Simulation summary

| crystal | space group | system | method | remark | result |
|---|---|---|---|---|---|
| TlTe2 | P-3m1 | - | G₀W₀@r²SCAN | - | excited-electron lifetime at 2 eV from one-shot GW 2.6 fs; G0W0 electron inelastic mean free path at 2 eV 1.4 nm; G0W0 electron inelastic mean free path at 5 eV 2.3 nm; G0W0 hole lifetime at 2 eV 3.9 fs; G0W0 hole inelastic mean free path at 2 eV 2.7 nm |
| rhombohedral AgVO3 | R3c, rhombohedral | - | DFT-r2SCAN | - | formation enthalpy -1.8 eV/atom |
| triclinic Ga3Rh5O12 | P1, triclinic | temperature: 300 | Boltzmann equation in r²SCAN | - | average κ_L (r2SCAN, 300 K) 17.0 W m⁻¹ K⁻¹; worst-direction phonon thermal conductivity k_ph at room temperature (Boltzmann transport, r2SCAN) 16.15 W m⁻¹ K⁻¹; r2SCAN Boltzmann-transport lattice thermal conductivity anisotropy (highest/lowest direction) at room temperature 1.12; mean fractional phonon linewidth at room temperature from r²SCAN Boltzmann transport calculations 0.98 %; coherence fraction κ_C/(κ_P + κ_C) at room temperature from r2SCAN BTE calculations 2.11 % |
| tetragonal Ba5Pd4S | P42/mmc, tetragonal | - | DFT-PBEsol | - | formation enthalpy -0.8 eV/atom |
| tetragonal LiCa2NiN2 | P42/mnm, tetragonal | - | DFT-r2SCAN | - | calculated band gap E_g 0.1 eV |
| Sc3Zr5N8 | R-3m | - | DFT (LDA) | - | volume 11 Å3/atom |
| triclinic Cd2Si3Se7S | P1, triclinic | - | DFT-r2SCAN | - | volume 27 Å3/atom |
| triclinic Hg4As3P5 | P1, triclinic | - | phonons at Γ and the response to a field (r²SCAN+rVV10) | - | low-frequency dielectric constant used as input to AMSET 17.1; effective polar phonon energy 11 meV |
| rhombohedral Ti6Fe15Si7 | R-3, rhombohedral | double counting: fixed, bands: r2scan, kelvin: 600 | r²SCAN+DMFT at 600 K with a fixed double counting, paramagnetic, with an assumed rate for phonons | with mostly assumed scattering | DMFT resistivity at 600 K 3689 μΩ·cm; thermoelectric power calculated within DMFT at 600 K -77 μV/K |
| trigonal Cu2ZnGaSi2P3S3 | P31, trigonal | - | TASK | - | calculated band gap E_g 1.4 eV |
| Rb4Pd | P63/m | - | r²SCAN+rVV10 | - | volume 65 Å3/atom |
| LiHf2N3 | Immm | - | r²SCAN, at 300 K with vibrations | - | V(300 K) from r2SCAN with phonon contributions 11.45 Å3/atom |
| rhombohedral Y3N2 | R-3m, rhombohedral | - | r²SCAN+rVV10 | the magnetic order is undecided | maximum local moment m_max 0.10 μB; saturation magnetisation μ_0M_s 0.02 T; spin polarization ratio at the Fermi energy (absolute value) 8 %; lowest energy among non-FM spin configurations, referenced to FM 2 meV per magnetic atom |
| Cs2LuGaO4 | I-4 | (101) surface | DFT-r2SCAN | - | surface energy γ 0.7 J/m^2 |
| monoclinic B4ON3F | Cm, monoclinic | - | r²SCAN+rVV10 | - | calculated band gap E_g 5.2 eV |
| monoclinic MgAu2O4 | P21/c, monoclinic | - | DFT-r2SCAN | - | volume 12 Å3/atom |
| PrHg6 | P4/mmm | - | DFT-r2SCAN | - | volume 26 Å3/atom |
| cubic CaO2 | Pa-3, cubic | - | DFT-r2SCAN | - | electronic contribution to the dielectric constant from r2SCAN 3.03 |
| rhombohedral Al4Ge | R-3m, rhombohedral | - | DFT-r2SCAN | - | volume 16 Å3/atom |
| trigonal TeO2 | P3221, trigonal | (10-10) surface | DFT-r2SCAN | - | surface energy γ 0.1 J/m^2 |
| monoclinic TiSn3O8 | Pc, monoclinic | - | DFT-HSE06 | - | net spin moment 0.0 μB/atom |
| tetragonal Cs2MgGeTe4 | I-42m, tetragonal | - | DFT-HSE06 | - | calculated band gap E_g 1.6 eV |
| monoclinic Ir3PtGe4 | Pm, monoclinic | spin-orbit: if heavy | Eliashberg theory (on r²SCAN's linear response, with PBEsol's spin-orbit correction) | - | T_c (isotropic Migdal–Eliashberg) 0.3 K; anisotropic Migdal–Eliashberg critical temperature T_c (r²SCAN, SOC-corrected where applicable) 0.6 K; electron-phonon coupling constant λ 0.43; ω_log (r2SCAN, with any SOC correction) 10.9 meV; γ (r2SCAN, with SOC correction if any) 8.06 mJ/(mol K²); r2SCAN London penetration depth λ_L in the clean limit, including any SOC correction 63 nm |
| rhombohedral AlCrF6 | R-3, rhombohedral | - | r²SCAN+U | - | modulus of rigidity 56 GPa; elastic modulus 117 GPa |
| orthorhombic Au2Hg | Immm, orthorhombic | - | r²SCAN+rVV10 | - | net spin moment 0.0 μB/atom |
| rhombohedral KBa3Hf2Nb2O12 | R-3m, rhombohedral | (10-11) surface | r²SCAN+rVV10 | - | surface energy γ 1.6 J/m^2 |
| cubic Na3HSe | Pm-3m, cubic | - | DFT-HSE06 | - | calculated band gap E_g 3.8 eV |
| monoclinic Mg3ZnSb4 | P21, monoclinic | - | r²SCAN+rVV10 | - | modulus of rigidity 21 GPa; elastic modulus 55 GPa |
| half-Heusler LuNiSb | F-43m | (210) surface, no spin | DFT-r2SCAN | - | surface energy γ 1.6 J/m^2 |
| InS | R3m | - | r²SCAN+rVV10 with independent particles and HSE06's gap | - | variation of the optical absorption onset with polarisation 1.39 eV; electronic contribution to the relative permittivity at the independent-particle level 6.59; theoretical maximum solar cell efficiency for a film 500 nm thick 24.9 %; optical absorption coefficient α at 589 nm 2.14 per μm |
| cubic CoSbSe | P213, cubic | (100) surface, NSP calculation | DFT-r2SCAN | - | surface energy γ 0.9 J/m^2 |
| Al2TeO6 | P42/mnm | temperature: 300 | Boltzmann equation in PET-MAD, on a structure that the potential relaxed and DFT didn't | - | directionally averaged lattice contribution to the thermal conductivity at room temperature (MLFF + BTE) 30.84 W m⁻¹ K⁻¹; κ_ph at room temperature along the most thermally conductive direction, from the BTE using a machine learning potential (MLP) 35.26 W m⁻¹ K⁻¹; κ_L along the lowest-κ direction at room temperature (MLIP, BTE) 28.63 W m⁻¹ K⁻¹; MLIP-based Boltzmann-transport lattice thermal conductivity anisotropy (highest/lowest direction) at room temperature 1.23; mean lattice contribution to the thermal conductivity at room temperature with all elements monoisotopic (Boltzmann equation, machine-learnt potential) 31.89 W m⁻¹ K⁻¹; mean relative phonon linewidth at room temperature (BTE, machine-learning potential) 0.64 % |